First-principles data

| compound | space group | case | theory | result |
|---|---|---|---|---|
| C2H6 + bare wurtzite ZnO(10-10) system | - | coverage 0.75 per nm², intact | rev-vdW-DF2//r2SCAN+rVV10 | adsorption energy, defined as E(adsorbate/surface) − E(surface) − E(free adsorbate) -0.33 eV |
| wurtzite aluminium nitride | P6_3mc, no. 186 | complex formed by a Ca atom occupying an Al lattice site and a B atom occupying an Al lattice site, charge 0, spin 1/2, about Cs symmetry, nucleus: N with 3 Al at 1.91 to 1.92 Å, with the most spin | HSE06 | ¹⁴N A-tensor eigenvalue of smallest magnitude -11.9 MHz; ¹⁴N principal hyperfine coupling constant (middle by magnitude) -12.1 MHz; ¹⁴N HFC tensor principal value of greatest magnitude 99.3 MHz; core-polarization contribution to the ¹⁴N isotropic hyperfine coupling constant -36.9 MHz |